{"compound": "amorphous SiO2 with 4.1 Si-CH3 per nm²", "system": "etch step (*O)3Si(CH3) + HF(g) + NH3(g) → (*O)3SiF + CH4(g) + NH3(g) (HF replacing CH3, with NH3 as the proton's relay), at the Si that starts bonded to O at 1.62, O at 1.64, O at 1.67 and C at 1.85 Å, whose 1.85 Å bond breaks, 1.45 nm² cell", "method": "rev-vdW-DF2//r²SCAN+rVV10", "remark": "not checked against measurements; one patch of a glass that a learned potential made; one site of one small amorphous model", "coadsorption energy E_coads of both reactant molecules (negative = bound) [eV]": -1.08}